Calculated properties

According to rev-vdW-DF2, NH3(ads) → NH2(ads) + H(ads) on MeCp-covered Ru(0001) (1.9 MeCp/nm²) (surface cell area 1.59 nm²) (remark: this method missed its lab check on clean surfaces' barriers) has an E_TS − E_IS, with the adsorbed reactant as initial state of 1.05 eV and a transition-state energy relative to the separately adsorbed products of 1.43 eV.
According to rev-vdW-DF2, the reaction Rh(cod)(Cp)* → Rh(cyclo[CH2CH2CHCHCH2CHCHCH])(Cp)* + H* on Rh(211) precovered with 7.3 CO per nm² (1.78 nm² cell, cod: 1,5-cyclooctadiene) (remark: this method missed its lab check on clean surfaces' barriers; an adsorbate's ring lies on the surface, and has nearly left its metal; the barrier may be far too high, as the path may not begin at the reactant's lowest pose) has an E_TS − E_IS, with the adsorbed reactant as initial state of 0.82 eV.
According to rev-vdW-DF2, the reaction H2O* → OH* + H* on Ir(111) precovered with 1.9 (EtCp) per nm² (1.61 nm² cell) (remark: this method missed its lab check on clean surfaces' barriers) has an E_TS − E_IS, with the adsorbed reactant as initial state of 0.71 eV, a transition-state energy relative to the separately adsorbed products of 0.43 eV and an E_TS relative to the gas-phase reactant of 0.22 eV.
At the r2SCAN+rVV10//rev-vdW-DF2 level, N2H4* → 2 NH2* on Br-precovered Mo(321) (6.3 Br/nm²) (surface cell area 1.11 nm²) (remark: the same calculation in rev-vdW-DF2 missed its lab check on clean surfaces' barriers) shows an E_TS − E_IS, with the adsorbed reactant as initial state of 0.59 eV, a transition-state energy relative to the separately adsorbed products of 3.55 eV and a change in apparent activation energy relative to the clean surface, both measured from the gas phase of 0.75 eV.